{"compound": "lithium zinc indium selenide LiZn2InSe4", "space_group": "Pmn2_1", "method": "derived from G0W0 with the Wannier-Mott model (from r²SCAN)", "calculated mismatch between the optical gap and 2.5 eV [eV]": 0.32}